First-principles data

* Cs<sub>2</sub>AgCu<sub>2</sub>BeF<sub>10</sub> (Cm): r2SCAN+U calculated band gap 1.18 eV